SrIn2Se4 [I422] / r2SCAN / r2SCAN electronic dielectric constant: 6.19
tetragonal Mg2ZnBeSe4 [I-4] / r2SCAN / r2SCAN electronic dielectric constant: 5.06
orthorhombic Na2Be2Si3O9 [Pnma] / r2SCAN / r2SCAN electronic dielectric constant: 2.37
elpasolite Cs2NaBiF6 [Fm-3m] / r2SCAN / r2SCAN electronic dielectric constant: 2.43
monoclinic YThTeBr5 [Pm] / r2SCAN / r2SCAN electronic dielectric constant: 5.34
CsLiSnAs2 [I-4m2] / r2SCAN / r2SCAN electronic dielectric constant: 9.03
monoclinic Ba2Cu2ThSe5 [C2/m] / r2SCAN / r2SCAN electronic dielectric constant: 6.95
cubic spinel AgIn5S8 [F-43m] / r2SCAN / r2SCAN electronic dielectric constant: 7.07